DFT results

According to r2SCAN+rVV10, a full inhibitor layer of butylphosphonic acid (bound by BuPO3H2 → PC4H10O3* + H*) on (0001) surface of wurtzite CoO bearing 5.7 bridging OH groups per square nanometre, representing cobalt native oxide (A = 1.40 nm², θ = 2.8 molecules nm⁻²) (remark: this method missed its lab check on layers' densities and losses; some protons have moved; the layer with a gap isn't in its best packing) has a ΔE_r of re-attaching the weakest-held molecule of -2.63 eV.